DFT (r2SCAN) gives AcAgPo₂ (P2₁/c) a magnetization M of 0.00 μB/atom.
hybrid DFT (HSE06) predicts that Sr2BiTaO6 (P-1) has a magnetization M of 0.00 μB/atom.
DFT (r2SCAN) gives barberiite (NH₄BF₄) a magnetization M of 0.00 μB/atom.
vdW-DF3-opt2 gives Cd₂AuNbF₆ (P3̄1m) a magnetization M of 0.00 μB/atom.
r2SCAN+rVV10 predicts that AgNbS₂ (P6₃/mmc) has a magnetization M of 0.00 μB/atom.
DFT (r2SCAN) gives ReO3-type CaZrF₆ a magnetization M of 0.00 μB/atom.
r2SCAN+rVV10 predicts that BaMg₂NiH₈ (P3̄m1) has a magnetization M of 0.00 μB/atom.
hybrid DFT (HSE06) predicts that TlSbS₂ (R3̄m) has a magnetization M of 0.00 μB/atom.
DFT (r2SCAN) gives Nb₂MoGe (P4₂/mmc) a magnetization M of 0.00 μB/atom.
r2SCAN+rVV10 gives CaAu₂ (Imma) a magnetization M of 0.00 μB/atom.
r2SCAN+rVV10 gives PbTaSe₂ (P6̄m2) a magnetization M of 0.00 μB/atom.
DFT (r2SCAN) gives Sr₄Al₆WO₁₆ (I4̄) a magnetization M of 0.00 μB/atom.
DFT (r2SCAN) predicts that CaMnAs2 (Imm2) has a magnetization M of 0.00 μB/atom.
hybrid DFT (HSE06) predicts that AgInTe2 (Pmc21) has a magnetization M of 0.00 μB/atom.
DFT-PBEsol predicts that MoCoP (P4/nmm) has a magnetization M of 0.00 μB/atom.
r2SCAN+D4 predicts that TaNbSe (P4/nmm) has a magnetization M of 0.00 μB/atom.
DFT (r2SCAN) gives rock salt CdTe (Fm3̄m) a magnetization M of 0.00 μB/atom.
r2SCAN+rVV10 gives Rb₂KGe₃Cl₉ (P1̄) a magnetization M of 0.00 μB/atom.
DFT-PBE predicts that ZrTc₂Sn (Fm3̄m) has a magnetization M of 0.00 μB/atom.
DFT (r2SCAN) predicts that KNaPb₂O₃ (P1) has a magnetization M of 0.00 μB/atom.
DFT (r2SCAN) gives NaHfF₅ (R3̄) a magnetization M of 0.00 μB/atom.
DFT (r2SCAN) predicts that Hg₃GeSeS₄ (P1) has a magnetization M of 0.00 μB/atom.
r2SCAN+rVV10 predicts that Lu₂BiCl₂ (P3̄m1) has a magnetization M of 0.00 μB/atom.
DFT (r2SCAN) gives RbSn(CO₃)F (Cm) a magnetization M of 0.00 μB/atom.
DFT (r2SCAN) predicts that Ta2Se3 (P21/m) has a magnetization M of 0.00 μB/atom.
DFT (r2SCAN) gives TbScW₂C₃ (Cm) (remark: 4f moments left out) a magnetization M of 0.00 μB/atom.
r2SCAN+rVV10 gives SrGaH₅ (R3̄c) a magnetization M of 0.00 μB/atom.
r2SCAN+D4 predicts that Ho₄O₅Br₂ (P4̄m2) (remark: 4f moments left out) has a magnetization M of 0.00 μB/atom.
DFT (r2SCAN) gives RbNa2B3O6 (C2/c) a magnetization M of 0.00 μB/atom.
r2SCAN+rVV10 gives B2SO6 (C2) a magnetization M of 0.00 μB/atom.
r2SCAN+rVV10 predicts that Lu₃Br₈ (P3̄m1) has a magnetization M of 0.09 μB/atom.
DFT-PBEsol predicts that Zr3P2Te (R-3m) has a magnetization M of 0.00 μB/atom.